First-principles data

| formula | space group | system | method | result |
|---|---|---|---|---|
| Sc2AlN3 | P-3m1 | - | PBE+rVV10L | V/N 10.4 Å3/atom |
| zinc-blende gallium(III) antimonide | F-43m, No. 216 | -2% uniaxial strain along [001] | PET-MAD-S 1.6 (machine-learned potential) | elastic strain energy 1.666 meV atom⁻¹; uniaxial stress (tension positive) -0.957 GPa |